{"compound": "Fe₁₃In₃", "space_group": "#38", "method": "DFT (PBEsol)", "atomic volume [A^3/atom]": 12.7}
{"compound": "MgYPd₅P₂", "space_group": "#123", "method": "LAK", "atomic volume [A^3/atom]": 16.6}
{"compound": "CsAgSnCl6", "space_group": "P312", "method": "r2SCAN meta-GGA", "atomic volume [A^3/atom]": 34.6}
{"compound": "SnTeS₄", "space_group": "#12", "method": "HSE06+D3", "atomic volume [A^3/atom]": 24.4}
{"compound": "Zn₂CdHgTeSe₃", "space_group": "#8", "method": "r2SCAN meta-GGA", "atomic volume [A^3/atom]": 27.2}
{"compound": "MgCoCuO₃", "space_group": "#31", "method": "r2SCAN meta-GGA", "atomic volume [A^3/atom]": 9.6}
{"compound": "InAl₃P₂SbAs", "space_group": "#8", "method": "PET-MAD-S 1.6 (machine-learned potential)", "atomic volume [A^3/atom]": 24.4}
{"compound": "HfMoSn₂Se₈", "space_group": "#12", "method": "r2SCAN+rVV10", "atomic volume [A^3/atom]": 25.1}